DFT results

Within rev-vdW-DF2, Sb₂ScBiSe₃Te₃ (space group Pm) is found to have an energy relative to the composition-weighted average of Sb₂Sc₂Se₃Te₃ and Sb₂Bi₂Se₃Te₃ in their R3m forms of 3.513 meV per atom.